{"formula": "trigonal Zn₄Au₃Rh₂", "sg": "#164", "case": "neutral Rh-on-Au antisite (RhAu) (next to 6 Rh and 8 Zn), 36-atom host supercell", "xc": "r2SCAN meta-GGA", "mean outward NN displacement Δr around the defect [Å]": -0.031, "largest host-atom relaxation distance [Å]": 0.108}
{"formula": "(001) anticotunnite Mg₂Si surface", "case": "d_slab = 4.0 Å", "xc": "DFT (PBEsol)", "DOS within ~0.2 eV of EF [states/eV per atom]": 0.138}
{"formula": "monoclinic AlAuS₂", "sg": "#15", "xc": "r²SCAN+SOC", "volume per atom [Å³/atom]": 18.9}
{"formula": "trigonal Cd₆SrRa₂As₆", "sg": "#162", "xc": "LAK", "remark": "doubtful: it includes the strain energy of another functional's geometry", "energy of mixing ΔE_mix (reference states: RaCd₂As₂ and SrCd₂As₂, both in space group P-3m1) [meV/atom]": 11.99}
{"formula": "monoclinic SnBa₅S₆", "sg": "#12", "xc": "r2SCAN meta-GGA", "E_form [eV/atom]": -2.07}
{"formula": "orthorhombic Ni₂TiHfSi₂", "sg": "#31", "xc": "DFT (PBEsol)", "E_form [eV/atom]": -0.93}
{"formula": "(11-20) rhombohedral Al₃CuTi₄ surface", "sg": "#160", "case": "d_slab = 4.3 Å", "xc": "optB88-vdW", "remark": "doubtful: it includes the strain energy of another functional's geometry", "γ_surf [J/m^2]": 1.74}
{"formula": "orthorhombic AlCuNi₂", "sg": "#47", "xc": "optPBE-vdW", "bulk modulus B0 [GPa]": 157}